## amorphous InZnO_x (In/Zn = 1/5), Zn atom (bonded to 3 O at 1.89 to 1.93 Å), quenched structure 6, no defects
LAK on r2SCAN geometries results
remark: such values missed their lab check; a learned potential made the glass
quadrupole coupling C_Q of ⁶⁷Zn: 51.9 MHz

## amorphous 1:1:4 indium-gallium-zinc oxide, Zn atom (bonded to 4 O; 3.47 Å from the defect) at an O vacancy holding one H (charge +1; as H on metal; the missing O was bonded to 2 Ga and 2 Zn; nearest metals Ga at 1.8 Å, Ga at 1.9 Å, Zn at 2.5 Å, Zn at 2.7 Å and Zn at 3.3 Å)
HSE06 on r2SCAN geometries results
remark: such values missed their lab check; a learned potential made the glass; includes a lasting rearrangement of the glass
quadrupole coupling C_Q of ⁶⁷Zn: -7.0 MHz

## amorphous In-Ga-Zn oxide (In:Ga:Zn = 2:1:3), Zn atom (bonded to 4 O; to 5 O without the defect; 3.74 Å from the defect) at interstitial H (charge -1; as H on metal; nearest metals Zn at 1.6 Å, Zn at 1.7 Å, Ga at 2.5 Å, Zn at 2.5 Å and Ga at 3.0 Å)
LAK on r2SCAN geometries results
remark: such values missed their lab check; a learned potential made the glass; usually not the lowest form at this charge
quadrupole coupling C_Q of ⁶⁷Zn: 18.3 MHz

## amorphous phase of InGaZnO₄ (3 K/ps quench), Zn atom (bonded to 4 O; 2.42 Å from the defect) (the lower in coupling of 2 such) at interstitial H (charge +1; as a hydroxyl; nearest metals Ga at 2.2 Å, Zn at 2.4 Å, Zn at 2.4 Å, Zn at 2.5 Å and In at 2.7 Å)
HSE06 on r2SCAN geometries results
remark: such values missed their lab check; a learned potential made the glass
quadrupole coupling C_Q of ⁶⁷Zn: -27.0 MHz

## amorphous 5:1:3 indium-gallium-zinc oxide, Zn atom (bonded to 4 O; 3.54 Å from the defect) at an O vacancy with one H 3.8 Å away (charge -1; as H on metal; the missing O was bonded to 1 Ga and 2 Zn; the metals nearest to the vacant site are In at 1.6 Å, In at 1.8 Å, Zn at 1.9 Å, Zn at 3.5 Å and In at 3.6 Å)
LAK on r2SCAN geometries results
remark: such values missed their lab check; a learned potential made the glass; it may ionize in a larger cell; metals trap two of the electrons, and in HSE06 such forms are almost never as stable as charge +1
quadrupole coupling C_Q of ⁶⁷Zn: 28.4 MHz

## amorphous GaZnO_x (Ga/Zn = 5/1), Zn atom (bonded to 4 O; 3.48 Å from the defect) at interstitial H (charge +1; as a hydroxyl; nearest metals Ga at 2.4 Å, Ga at 2.4 Å, Ga at 2.8 Å, Ga at 3.0 Å and Ga at 3.1 Å)
HSE06 on r2SCAN geometries results
remark: such values missed their lab check; a learned potential made the glass
quadrupole coupling C_Q of ⁶⁷Zn: 36.2 MHz

## amorphous In-Ga-Zn oxide (In:Ga:Zn = 5:1:6), Zn atom (neighbours O at 1.94, 1.98 and 2.03 Å; H at 1.64 Å; nearest metal Zn at 2.87 Å; 1.64 Å from the defect) at an O vacancy holding one H (charge +1; as H on metal; the missing O was bonded to 1 In and 2 Zn; nearest metals Zn at 1.9 Å, Zn at 2.0 Å, In at 2.3 Å, Zn at 2.8 Å and Zn at 3.1 Å)
r²SCAN results
remark: such values missed their lab check; a learned potential made the glass; includes a lasting rearrangement of the glass
quadrupole coupling C_Q of ⁶⁷Zn: 10.3 MHz
field-gradient asymmetry η: 0.86

## amorphous GaZnO_x (Ga/Zn = 1/1), Zn atom (bonded to 5 O at 1.95 to 2.22 Å), quenched structure 3, no defects
r2SCAN with semicore states results
remark: such values missed their lab check; a learned potential made the glass
quadrupole coupling C_Q of ⁶⁷Zn: -14.6 MHz